DFT results

DFT (PBEsol) gives a (11-20)-oriented surface of ordered In0.5Ga0.5P (P3m1) (thickness t = 6.0 Å) an E_vac − E_VBM of 5.55 eV. MACE-MPA-0 (machine-learned potential) gives a (0001)-oriented surface of yttrium oxide (Y2O3) (R-3c) (thickness t = 5.1 Å) a surface energy per unit area of 1.33 J/m². Experimentally, Y2O3 (cubic, Ia-3) has a mean surface energy of 1.66 J/m² (surface enthalpy).